Simulation summary

dissociation of adsorbed NHN into adsorbed NH and N on Ru(10-15); harmonic transition-state theory on r2SCAN+rVV10//rev-vdW-DF2 (remark: the same calculation in rev-vdW-DF2 missed its lab check on barriers); log10(kf/s⁻¹) at 200 °C 10.0; log10(kf/s⁻¹) at 300 °C 10.5; log10(kf/s⁻¹) at 400 °C 10.9; log10 of the reverse rate constant in s⁻¹ at 300 °C, per site at unit coverages -1.4